## MgTiGeO5 [Amm2]
r2SCAN+rVV10 results
electron effective mass m*: 1.12 m0

## InAlO3 [C2/m], at 4 GPa
GGA-PBE results
electron effective mass m*: 0.29 m0

## Ga2AlN3 [Imm2], -1% uniaxial strain along [010]
r²SCAN results
electron effective mass m*: 0.23 m0

## M'-type yttrium tantalate
TPSS results
electron effective mass m*: 1.71 m0

## CaZn5O6 [R3]
GGA-PBEsol results
electron effective mass m*: 0.20 m0

## tetragonal ScTiTaO6 [P4_2nm]
GGA-PBE results
electron effective mass m*: 2.03 m0

## trigonal W2MoO9 [P-3m1]
TPSS results
remark: doubtful
electron effective mass m*: 0.22 m0

## orthorhombic sodium peroxide [Immm], -1.2% biaxial strain in the (010) plane
GGA-PBEsol results
electron effective mass m*: 0.76 m0

## orthorhombic silicon diselenide [Ibam], -1.5% biaxial strain in the (001) plane
PBEsol+D3 results
remark: doubtful: it relaxed to a cell whose proportions differ from the given one's by over 8%
electron effective mass m*: 0.45 m0

## GeZrO4 [P21/m]
LDA results
electron effective mass m*: 2.07 m0

## rhombohedral Ti3SnO8 [R-3]
PW91 results
electron effective mass m*: 1.53 m0

## NaScSn2O6 [I-42m]
PW91 results
electron effective mass m*: 0.31 m0

## orthorhombic RuAsP [Pmn2_1]
GGA-PBE results
electron effective mass m*: 0.76 m0

## tetragonal La2ScAlO6 [P4/mmm], at 3 GPa
GGA-PBEsol results
electron effective mass m*: 0.54 m0

## tetragonal RbBr2F [P4/mmm]
LDA results
electron effective mass m*: 0.35 m0

## rhombohedral SnZnS2 [R3m]
rev-vdW-DF2 results
electron effective mass m*: 0.44 m0

## Hf3ZrO8 [P-4m2], +1.6% biaxial strain in the (100) plane
BLYP results
electron effective mass m*: 1.05 m0

## trigonal InGa3Se4 [P3m1]
PBE+D3(BJ) results
electron effective mass m*: 0.09 m0

## monoclinic HfGeSiN4 [Pm]
GGA-PBEsol results
electron effective mass m*: 0.49 m0

## monoclinic HfTi3O8 [C2/m]
GFN1-xTB (tight binding) results
remark: doubtful
electron effective mass m*: 1.30 m0

## InScZnO4 [R3m], +1% biaxial strain in the (0001) plane
LDA results
electron effective mass m*: 0.26 m0

## trigonal YScInN3 [P-3m1], +1% biaxial strain in the (0001) plane
GGA-PBE results
electron effective mass m*: 0.32 m0

## W2Se3S, nanosheet, +2.4% biaxial strain in its plane
r²SCAN results
electron effective mass m*: 0.30 m0

## K4SbTaO6 [P3]
GGA-PBE results
remark: doubtful
electron effective mass m*: 1.68 m0

## β-hafnium nitride chloride
LDA results
electron effective mass m*: 0.97 m0

## Al3PAs2 [Cm]
mBJ results
remark: doubtful
electron effective mass m*: 0.35 m0

## monoclinic SnSiN2O [Cc]
rev-vdW-DF2 results
electron effective mass m*: 0.40 m0

## 4H-silicon carbide, -1.5% biaxial strain in the (10-10) plane
GLLB-SC results
electron effective mass m*: 0.37 m0
experiment: unstrained SiC (4H, P63mc): electron mass = 0.36 m_e (300 K)

## Mo2Se3Te [P3m1], -1% biaxial strain in the (0001) plane
r²SCAN results
electron effective mass m*: 0.49 m0

## cubic PbMgFeH6 [F-43m]
r²SCAN results
electron effective mass m*: 0.85 m0

## Rb2K3Cl5 [C2/m], +2.4% biaxial strain in the (010) plane
GGA-PBEsol results
electron effective mass m*: 0.38 m0

## valentinite (antimony(III) oxide), +1% biaxial strain in the (010) plane
GGA-PBEsol results
electron effective mass m*: 0.54 m0